Simulation summary

Compound	Space group	Functional	Result
L12 PtCu3	-	r2SCAN, from the optical spectrum	intraband plasma energy ħω_p 6.82 eV
potassium calcium iodide	Pnma	r2SCAN+rVV10	electron density-of-states effective mass 3.61 m_0; electron effective mass in the lightest direction 1.24 m_0; electron effective mass in the heaviest direction 2.30 m_0; energy separation to the next conduction band at the CBM 0.01 eV; density of states effective mass of holes m_dh 2.39 m_0; smallest principal effective mass of holes 1.42 m_0